Simulation summary

| compound | symmetry | theory | result |
|---|---|---|---|
| AuSbSe | #15 | r2SCAN+rVV10 | electron effective mass at 16° from the normal to the bc plane 0.13 m_0; conduction-band effective mass along b 0.32 m_0; conduction-band effective mass at 16° from the c axis 0.40 m_0 |
| C6H10N2O4 | #72 | r2SCAN+rVV10 | a-axis electron effective mass 2.8 m_0; effective electron mass in the c direction 5.8 m_0 |
| Li3PaSn2Te6 | #12 | r2SCAN+rVV10 | electron m* at 5° relative to the a axis 28 m_0; conduction-band effective mass along b 29 m_0 |
| NaBa3NbS6 | #167 | r2SCAN+rVV10 | me* in the ab plane 1.4 m_0; effective electron mass in the c direction 0.78 m_0 |
| CdSnVF6 | #163 | r2SCAN+U | me* in the ab plane 0.75 m_0; effective electron mass in the c direction 0.67 m_0 |
| C6H9CdCl2N3S | #2 | r2SCAN+rVV10 | electron mass 15° off the [1−11] direction 4.6 m_0; electron mass 24° off the [011] direction 7.6 m_0; electron m* at 20° relative to the a axis 28 m_0 |
| CsLa2AgSe4 | Cmcm | r2SCAN+rVV10 | a-axis electron effective mass 0.43 m_0; conduction-band effective mass along b 1.2 m_0; effective electron mass in the c direction 3.0 m_0 |
| KInF3 | C2/m | DFT (r2SCAN) | electron effective mass me* at 2° from the (001) normal 0.53 m_0; conduction-band effective mass along b 0.73 m_0; electron m* at 2° relative to the a axis 3.8 m_0 |
| SeF | P1 | r2SCAN+rVV10 | electron mass 11° off the [110] direction 0.17 m_0; electron mass 11° off the [1−10] direction 0.65 m_0; conduction-band effective mass normal to the (001) plane 45 m_0 |
| ZnMnSiO5 | P-1 | r2SCAN+U | conduction-band effective mass at 2° from the c axis 2.8 m_0; electron m* at 15° relative to the a axis 13 m_0; electron effective mass at 2° from the normal to the ac plane 21 m_0 |
| Ca4Bi2O9 | #14 | DFT (r2SCAN) | conduction-band effective mass along b 0.63 m_0; a-axis electron effective mass 0.95 m_0; conduction-band effective mass normal to the (001) plane 1.4 m_0 |
| RbH2AsO3Se | #8 | DFT (r2SCAN) | conduction-band effective mass at 9° from the c axis 0.39 m_0; conduction-band effective mass along b 0.75 m_0; electron effective mass at 9° from the normal to the bc plane 0.79 m_0 |
| Gd3MnAlS7 | P63 | DFT (r2SCAN) | effective electron mass in the c direction 2.1 m_0 |
| PrNdCl6 | P-6 | r2SCAN+rVV10 | me* in the ab plane 1.2 m_0; effective electron mass in the c direction 1.3 m_0 |
| AgTeO3 | P21/c | DFT (r2SCAN) | electron m* at 6° relative to the a axis 1.8 m_0; electron effective mass me* at 6° from the (001) normal 2.6 m_0; conduction-band effective mass along b 2.8 m_0 |
| FeNbF6 | #2 | r2SCAN+U | conduction-band effective mass at 29° from the c axis 6.3 m_0; electron effective mass at 44° from the normal to the bc plane 8.7 m_0; electron m* at 39° relative to the a axis 26 m_0 |
| NaPbClF2 | #63 | DFT (r2SCAN) | effective electron mass in the c direction 0.60 m_0; a-axis electron effective mass 0.79 m_0; conduction-band effective mass along b 1.8 m_0 |
| KSn2(AsO4)3 | R-3c | DFT (r2SCAN) | me* in the ab plane 0.34 m_0; effective electron mass in the c direction 0.37 m_0 |
| Cm2O2(CN2) | #164 | DFT (r2SCAN) | me* in the ab plane 1.6 m_0; effective electron mass in the c direction 2.2 m_0 |
| RbHoP4O12 | #14 | DFT (r2SCAN) | electron effective mass me* at 14° from the (001) normal 0.52 m_0; conduction-band effective mass along b 0.53 m_0; electron m* at 14° relative to the a axis 0.56 m_0 |
| iron(III) niobate | #33 | r2SCAN+U | a-axis electron effective mass 5.3 m_0; conduction-band effective mass along b 6.5 m_0; effective electron mass in the c direction 6.5 m_0 |
| RbGaCr2O8 | #12 | DFT (r2SCAN) | conduction-band effective mass along b 2.7 m_0; electron m* at 2° relative to the a axis 3.2 m_0; electron effective mass me* at 2° from the (001) normal 26 m_0 |
| americium(III) chloride | #176 | DFT (r2SCAN) | effective electron mass in the c direction 22 m_0 |
| CaGa2O(BO3)2 | #155 | DFT (r2SCAN) | me* in the ab plane 0.58 m_0; effective electron mass in the c direction 0.55 m_0 |